Calculated properties

With GGA-PBEsol, we obtain for Tl₃ErV₂O₈ (P3̄m1) an elastic constant C44 of 12.17 GPa, a largest spin moment on one atom of 2.884 μB, a Poisson's ratio (Hill average) of 0.327, a longitudinal speed of sound in a polycrystal of 3.349 km/s, a transverse speed of sound in a polycrystal of 1.700 km/s and an elastic Debye temperature of 222.9 K.